Calculated properties

scalar-relativistic r2SCAN run on Si + Se system (two neutral atoms in free space), lowest potential curve found, separated-atom asymptote set to zero (remark: not checked against measurements) finished: interaction energy ΔE_int at 1.8 Å = -4.300 eV, interaction energy ΔE_int at 2 Å = -5.558 eV